DFT results

Crystal; Case; Functional; Remark; Result
B–Cr pair (neutral atoms, isolated); lowest electronic state found, spin-unrestricted; scalar-relativistic r2SCAN; -; "2M_S at R = 0.8 Å 3; 2M_S at R = 0.9 Å 3; 2M_S at R = 1 Å 3; 2M_S at R = 1.1 Å 3; 2M_S at R = 1.2 Å 3; 2M_S at R = 1.3 Å 3"
an isolated pair of neutral N and Lu atoms; lowest electronic state found, spin-unrestricted; scalar-relativistic r2SCAN; spin-contaminated, so the true ground state's may differ; "2M_S at R = 0.2 Å 0.00; 2M_S at R = 0.25 Å 0.00; 2M_S at R = 0.3 Å 0.00; 2M_S at R = 0.35 Å 0.00; 2M_S at R = 0.4 Å 0.00; 2M_S at R = 0.45 Å 0.00"
Pd–Hg pair (neutral atoms, isolated); lowest electronic state found, spin-unrestricted; scalar-relativistic r2SCAN; -; "2M_S at R = 0.4 Å 2; 2M_S at R = 0.45 Å 2; 2M_S at R = 0.6 Å 0.00; 2M_S at R = 0.7 Å 0.00; 2M_S at R = 0.8 Å 0.00; 2M_S at R = 0.9 Å 0.00"
Kr–Cs pair (neutral atoms, isolated); lowest electronic state found, spin-unrestricted; scalar-relativistic ωB97M-V; unlike r2SCAN's; 2M_S at R = 1.1 Å 1
Li–Cs pair (neutral atoms, isolated); lowest electronic state found, spin-unrestricted; scalar-relativistic LDA; unlike r2SCAN's; "2M_S at R = 1.4 Å 0.00; 2M_S at R = 1.5 Å 0.00; 2M_S at R = 1.6 Å 0.00; 2M_S at R = 1.8 Å 0.00; 2M_S at R = 2 Å 0.00"
an isolated pair of neutral Cr and Xe atoms; lowest electronic state found, spin-unrestricted; scalar-relativistic r2SCAN; -; "2M_S at R = 2.2 Å 6; 2M_S at R = 2.4 Å 6; 2M_S at R = 2.6 Å 6; 2M_S at R = 2.8 Å 6; 2M_S at R = 3 Å 6; 2M_S at R = 3.25 Å 6"
F–Lu pair (neutral atoms, isolated); lowest electronic state found, spin-unrestricted; scalar-relativistic r2SCAN; spin-contaminated, so the true ground state's may differ; "2M_S at R = 0.45 Å 0.00; 2M_S at R = 0.5 Å 0.00; 2M_S at R = 0.6 Å 0.00; 2M_S at R = 0.7 Å 0.00"
an isolated pair of neutral Zr and Pb atoms; lowest electronic state found, spin-unrestricted; scalar-relativistic ωB97M-V; unlike r2SCAN's; "2M_S at R = 0.4 Å 2; 2M_S at R = 1.8 Å 0.00; 2M_S at R = 2 Å 0.00; 2M_S at R = 2.4 Å 0.00"
V–Ga pair (neutral atoms, isolated); lowest electronic state found, spin-unrestricted; scalar-relativistic r2SCAN; -; "2M_S at R = 1.2 Å 2; 2M_S at R = 1.3 Å 2; 2M_S at R = 1.4 Å 2; 2M_S at R = 1.5 Å 2; 2M_S at R = 1.6 Å 6; 2M_S at R = 1.8 Å 6"
Cl–Co pair (neutral atoms, isolated); lowest electronic state found, spin-unrestricted; scalar-relativistic Hartree-Fock; unlike r2SCAN's; "2M_S at R = 1.5 Å 4; 2M_S at R = 1.6 Å 4; 2M_S at R = 1.8 Å 4"
He–Sr pair (neutral atoms, isolated); lowest electronic state found, spin-unrestricted; scalar-relativistic Hartree-Fock; unlike r2SCAN's; "2M_S at R = 0.125 Å 0.00; 2M_S at R = 0.4 Å 0.00; 2M_S at R = 0.45 Å 0.00; 2M_S at R = 0.5 Å 0.00"
Be–Na pair (neutral atoms, isolated); lowest electronic state found, spin-unrestricted; scalar-relativistic MP2; unlike r2SCAN's; 2M_S at R = 0.125 Å 1